DFT results

[DFT (r2SCAN)] In2 Sc5 (R3̄m, #166): interband ε2 at 0.5 eV = 57, interband ε2 at 0.75 eV = 39, interband ε2 at 1 eV = 31, interband ε2 at 1.25 eV = 25, interband ε2 at 1.5 eV = 22, interband ε2 at 2 eV = 20
[DFT (r2SCAN)] barium sulfate (Cmcm, #63): effective mass of electrons = 0.52 m_0
[DFT (r2SCAN)] CaMg4Ir (Pmma): mean Bader effective charge QB of Ca = 1.29 e, mean Bader effective charge QB of Mg = 0.88 e, mean Bader effective charge QB of Ir = -4.82 e
[r²SCAN+rVV10] Ba5 I4 Zn1 (I4/m, #87): Ba 5d projected DOS at the Fermi level (states/eV per Ba atom) = 0.96, Zn 3d projected DOS at the Fermi level (states/eV per Zn atom) = 0.008, I 5p projected DOS at the Fermi level (states/eV per I atom) = 0.045